Computed values

| formula | symmetry | case | theory | remark | result | experimental value |
|---|---|---|---|---|---|---|
| HfPtSi | Pnma, no. 62 | aluminum substituting for silicon, 1-in-8 replacement | MACE-MPA-0 (machine-learned potential) | - | substitutional energy 0.44 eV | - |
| anti-CdCl2-type Cs2O | R-3m | (11-20) surface, 6.2 Å film | TPSS | - | ionization energy 2.23 eV | - |
| TaNbN | P3m1, no. 156 | molybdenum substituting for tantalum, 1-in-9 replacement | DFT-PBE | - | N(E) within ~0.4 eV of E_F 0.437 states/eV per atom | - |
| ordered Al0.75Ga0.25Te0.5Se0.5 | C2, no. 5 | - | MACE-MPA-0 (machine-learned potential) | - | average volume per atom 28.0 Å3/atom | - |
| CrAu3 | Pm-3m | - | DFT (LDA) | - | N(E) within ~0.2 eV of E_F 0.549 states/eV per atom; mean Fermi speed 4.391 10⁵ m/s; DOS spin polarization near E_F 7.07 %; largest atomic spin magnetic moment 3.651 μB | - |
| ordered W0.5Mo1.5N | Imm2, no. 44 | (010) face, 6.4 Å thick film | PET-MAD-S 1.6 (machine-learned potential) | - | surface formation energy 2.28 J/m2 | - |
| BiSb3Se3Te3 | Cm | sheet, 2 layers | hybrid DFT (HSE06) | doubtful: the step to a band edge, which was taken from another method's bands, may not hold here | calculated smallest direct gap 0.302 eV | - |
| lanthanum hexaboride | Pm-3m, no. 221 | (111) face, 7.2 Å thick film | DFT-PBEsol | - | work function φ 4.50 eV | work function 2.9 eV (single crystal, (111) face, thermionic and retarding methods) |